Q: What does r2SCAN with HSE06 band edges give for Be on top of Si(111)?
A: The electron barrier is 0.76 eV and the hole barrier is 0.36 eV.
In the lab, Be on Si shows a Schottky barrier for electrons of 0.75 eV (lightly doped n-type, diode saturation current) and a Schottky barrier for holes of 0.56 eV (p-type).

Q: What does r2SCAN with HSE06 band edges give for HfGe2 on top of InAlAs2(001) (remark: this method failed a lab check: a barrier's change between two contacts on one III–V crystal; this method failed a lab check: a barrier's change between two nitrides or other such compounds on Si or Ge)?
A: The electron barrier is 0.66 eV and the hole barrier is 0.70 eV.

Q: What does r2SCAN+rVV10 give for cubic CaO(100)/monoclinic LaVO4(010)?
A: The work of separation is 0.71 J/m², the shortest distance across is 1.97 Å and the interface dipole is -1.70 eV.

Q: What does r2SCAN+rVV10 give for fcc Pt(111)/monoclinic As2Te3(100) (remark: this method failed a lab check: work of separation)?
A: The work of separation is 2.03 J/m².

Task: estimate the r2SCAN with HSE06 band edges result for Yb on top of 4H-SiC(0001) (remark: this method failed its lab check).
Answer: electron barrier 1.14 eV and hole barrier 1.99 eV

Q: What does r2SCAN+rVV10 give for hexagonal TaS2(0001)/cubic Y3Al5O12(100) (remark: this method failed a lab check: work of separation)?
A: The work of separation is 0.67 J/m².

Task: estimate the HSE06+SOC result for In0.75Ga0.25As0.625Sb0.375/AlAs0.125Sb0.875 on GaSb(001).
Answer: electron barrier from the first layer into the second 1.194 eV, hole barrier from the first layer into the second 0.210 eV, calculated first layer's gap 0.105 eV and calculated second layer's gap 1.508 eV

Task: estimate the r2SCAN+rVV10 result for TiN(001)/IrSi(010) (MnP type).
Answer: work of separation 2.20 J/m², work of adhesion (at most twice the metal's surface energy) 2.20 J/m², contact angle 77 degrees and spacing 2.07 Å

Task: estimate the r2SCAN+rVV10 result for Au(111) on TeO2(101) (paratellurite structure) (remark: this method failed a lab check: a work of adhesion's change between two substrates).
Answer: work of separation 0.54 J/m², work of adhesion (at most twice the metal's surface energy) 0.54 J/m² and contact angle 124 degrees

Task: estimate the r²SCAN result for HfNi2Ga on top of Si(110).
Answer: interface energy 0.25 J/m²

Q: What does r2SCAN+rVV10 give for trigonal MgBr2(0001)/trigonal Te(10-10)?
A: The work of separation is 0.16 J/m², the shortest distance across is 3.63 Å and the interface dipole is -0.08 eV.

Task: estimate the r2SCAN+rVV10 result for Fm-3m ZrO2(110) on Fd-3m Lu2Ti2O7(110).
Answer: work of separation 2.05 J/m², shortest distance across 1.92 Å and interface dipole -0.31 eV

Task: estimate the r2SCAN+rVV10 result for zircon-type GdVO4(110)/tetragonal Si3Ge(210) [diamond structure (310)].
Answer: work of separation 0.87 J/m², shortest distance across 1.70 Å and interface dipole 0.11 eV

Q: What does r2SCAN with hybrid band edges give for a-Sn0.8Lu0.2O1.9/4H-SiC (remark: a learned potential made the glass)?
A: The hole barrier is 2.004 eV.

Task: estimate the r2SCAN+rVV10 result for cubic C(111)/rhombohedral GeSb2Te4(0001).
Answer: shortest distance across 2.45 Å

Task: estimate the r2SCAN+rVV10 with HSE06 band edges result for Fd-3m Pd13Te3(100) on I4/mmm Sr2ZnN2(001) (remark: this method failed a lab check: a barrier's change between two metals on one substrate).
Answer: electron barrier 1.09 eV and hole barrier 0.53 eV

Task: estimate the r2SCAN+rVV10 result for bilayer BaSb2F12 (remark: this method failed a lab check: normal stiffness).
Answer: normal stiffness 55.6 GPa/nm

Q: What does r2SCAN+rVV10 give for P21/c Co2Al9(001) on Fm-3m NbC(100)?
A: The work of separation is 2.19 J/m², the shortest distance across is 2.14 Å and the contact potential is 0.41 eV.

Q: What does r2SCAN with hybrid band edges give for a-Al0.7B0.3O0.91N0.39/GaN (remark: a learned potential made the glass)?
A: The hole barrier is 0.411 eV.

Task: estimate the r2SCAN+rVV10 with HSE06 band edges result for Fm-3m BaSe(100) on R-3m BaTiF6(10-10).
Answer: valence offset (film less substrate) 5.76 eV and conduction offset (film less substrate) 1.79 eV

Q: What does r2SCAN with HSE06 band edges give for LaGa2 on top of GaN(000-1) (remark: this method failed its lab check)?
A: The electron barrier is 0.92 eV and the hole barrier is 2.23 eV.

Q: What does r²SCAN give for BaNi on amorphous Al2O3 (remark: a learned potential made the glass)?
A: The work function of the parted electrode is 2.288 eV and the unrelaxed work of separation is 1.980 J/m².

Task: estimate the r2SCAN+rVV10 result for hexagonal Ti2InN(0001)/cubic PbSe(100).
Answer: shortest distance across 2.47 Å and interface dipole 0.43 eV

Q: What does r2SCAN with HSE06 band edges give for CdV on top of a-Al2O3 (remark: a learned potential made the glass; doubtful)?
A: The hole barrier is 4.49 eV.

Task: estimate the r²SCAN result for Te-doped NiSi(100)/Si(111) interface (Te on Si site) (0.65 × 10¹⁴ atoms per square centimeter) (remark: an idealized interface; this method failed its lab check).
Answer: shift of the electron barrier (doped less clean) 0.01 eV

Q: What does r2SCAN with HSE06 band edges give for Zr3Si2 on diamond(001) (remark: this method failed its lab check)?
A: The electron barrier is 3.71 eV and the hole barrier is 1.59 eV.

Q: What does r²SCAN give for YH2 on top of 3C-SiC(100)?
A: The interface energy is 2.17 J/m².

Q: What does r²SCAN give for Al-doped TiGe2(010)/Ge(001) interface (Al on Ge site) (1.24 × 10¹⁴ atoms per square centimeter) (remark: the Fermi level reaches a band edge; an idealized interface; this method failed its lab check)?
A: The electron barrier is 0.40 eV and the hole barrier is -0.05 eV.

Q: What does a dielectric-dependent hybrid+SOC give for a La0.5Y0.5Al0.5Ga0.5O3/NaTaO3 heterostructure, pseudomorphic on NaTaO3(001)?
A: The hole barrier from the first layer into the second is 0.117 eV, the calculated first layer's gap is 6.995 eV and the calculated second layer's gap is 4.481 eV.

Q: What does r2SCAN+rVV10 give for Pnma Ni2Si(001) on Pmmn Ag3Sn(001)?
A: The work of separation is 2.53 J/m², the shortest distance across is 2.57 Å and the contact potential is 0.31 eV.

Task: estimate the r²SCAN result for largely disordered Zr3Pt on top of a-Al2O3 (remark: a learned potential made the glass; this method failed its lab check).
Answer: effective work function 3.745 eV

Q: What does r2SCAN with HSE06 band edges give for crystalline Mo3HfC4 on top of a-ZrO2, with 2 interfacial O atoms per nm² (remark: a learned potential made the glass; doubtful)?
A: The hole barrier is 4.005 eV.